Q: What does r2SCAN give for MgCoRh₂N (magnesium cobalt rhodium nitride) (space group #123)?
A: The ρ × λ (worst axis) is 30.5 ×10⁻¹⁶ Ω m².

Task: estimate the r2SCAN result for Zr5AgBi3 (space group P63/mcm).
Answer: ρ × λ (worst axis) 43.2 ×10⁻¹⁶ Ω m²

Q: What does r2SCAN give for intermetallic Pd₂Pt (space group #139)?
A: The ρ × λ (worst axis) is 6.00 ×10⁻¹⁶ Ω m² and the transport spin polarisation is -10 %.

Q: What does r²SCAN+U give for MnTi₃(PO₄)₆ (space group #146)?
A: The ρ × λ (worst axis) is 329 ×10⁻¹⁶ Ω m² and the transport spin polarisation is -99 %.

Task: estimate the r2SCAN result for CaCo2PtSi2 (space group Imma).
Answer: ρ × λ (worst axis) 51.3 ×10⁻¹⁶ Ω m²

Task: estimate the r2SCAN result for intermetallic Ti₆ZnBi (space group #187).
Answer: ρ × λ (worst axis) 38.9 ×10⁻¹⁶ Ω m² and transport spin polarisation 17 %

Task: estimate the r2SCAN result for Nb2S3 (space group P21/m).
Answer: ρ × λ (worst axis) 213 ×10⁻¹⁶ Ω m² and transport spin polarisation 15 %

Q: What does r2SCAN give for Ba₂Ca₄N (barium calcium nitride) (space group #139)?
A: The ρ × λ (worst axis) is 495 ×10⁻¹⁶ Ω m².

Q: What does r2SCAN give for Ni₅CuB₂ (nickel copper boride) (space group #71)?
A: The ρ × λ (worst axis) is 14.6 ×10⁻¹⁶ Ω m².

Task: estimate the r2SCAN result for intermetallic CaMg₄In₂ (space group #136).
Answer: ρ × λ (worst axis) 25.9 ×10⁻¹⁶ Ω m²

Task: estimate the r2SCAN result for intermetallic Sc₂ZrCo (space group #123).
Answer: ρ × λ (worst axis) 40.1 ×10⁻¹⁶ Ω m²

Q: What does r2SCAN give for intermetallic Y₄Au₃Ga (space group #25)?
A: The ρ × λ (worst axis) is 55.7 ×10⁻¹⁶ Ω m².